According to r2SCAN+rVV10//rev-vdW-DF2, MoI₃* → MoI₂* + I* on the Si-terminated tetragonal MoSi₂(112) surface (remark: this method puts whole depositions too far uphill) has an energy of reaction with all species adsorbed separately of -0.33 eV.